{"formula": "alpha-iron sesquioxide", "case": "transition: Néel", "xc": "HSE06 fit to orders, Monte Carlo", "Néel temperature by the fit to orders in HSE06 [K]": 763, "measured": "Néel temperature 675 °C (hematite (α))"}
{"formula": "V2SiO5", "sg": "Fddd, No. 70", "case": "transition: Néel", "xc": "HSE06 fit to orders, Monte Carlo", "Néel temperature by the fit to orders in HSE06 [K]": 185}